First-principles data

crystal, case, functional, kinetic energy of the TiO along the normal (at 8.33 fs) [eV], kinetic energy of the TiO along the normal (at 17.35 fs) [eV], kinetic energy of the TiO along the normal (at 27.28 fs) [eV], kinetic energy of the TiO along the normal (at 38.16 fs) [eV], kinetic energy of the TiO along the normal (at 49.65 fs) [eV], kinetic energy of the TiO along the normal (at 62.89 fs) [eV]
"TiN(100), initially bare, with N swapped for 2 O at 5.6 nm⁻²", "recoil ejection of TiO from the surface, single trajectory, E_recoil = 13.95 eV, TiO with its bridging ligands kicked collectively along the outward normal, 3 Ti–N + 2 Ti–O + 1 O–Ti bonds to the surface, Ti depth 1.77 Å below the top atom, cell area 0.71 nm², 0 K", r²SCAN molecular dynamics, 12.62, 10.11, 7.76, 6.09, 5.18, 4.56